With LDA, we obtain for Pb2GeSn in Pmm2 (at 4.5 GPa) (remark: without LO-TO splitting) a highest phonon wavenumber at q = 0 (without LO–TO splitting) of 227 cm⁻¹.